hexagonal La₂O₃ (P3̄m1), nearest-neighbor F_O–Si_La pair, q = 0, 4-fold coordinated O site, host O–La bond lengths 2.37–2.45 Å | r2SCAN (remark: such values missed their lab check, which had only other elements) | initial-state La 3d core-level shift (CLS) in binding energy vs. pristine bulk, mean over 2 atoms 3.4 Å from the defect centre: 0.14 eV | La 3d E_B(defective) − E_B(pristine) in the initial-state picture for an atom 3.5 Å from the defect centre: 0.13 eV | initial-state La 3d core-level shift (CLS) in binding energy vs. pristine bulk, mean over 2 atoms 4.1 Å from the defect centre: 0.11 eV | initial-state La 3d core-level shift (CLS) in binding energy vs. pristine bulk, mean over 2 atoms 4.6 Å from the defect centre: -0.04 eV | initial-state La 3d core-level shift (CLS) in binding energy vs. pristine bulk, mean over 2 atoms 5.4 Å from the defect centre: -0.38 eV